We ran HSE06 on r2SCAN geometries on an O atom (bonded to 1 In and 2 Zn; to 2 In and 2 Zn without the defect; 2.91 Å from the defect) at an O vacancy (charge +2; the missing O was bonded to 3 In; nearest metals In at 2.0 Å, In at 2.3 Å, Zn at 3.3 Å, In at 3.3 Å and In at 3.6 Å) in amorphous In-Zn oxide (In:Zn = 2:1) (remark: such values missed their lab check; a learned potential made the glass; the structure isn't a minimum in HSE06; includes a lasting rearrangement of the glass) and found that its quadrupole coupling C_Q of ¹⁷O is 4.82 MHz.